Simulation summary

With r²SCAN, we obtain for the tetragonal RuNbO4 (100) surface [No. 109] (O-terminated, with O and Ru2Nb2O4 beneath) a tensile surface stress averaged over directions of 0.7 N/m.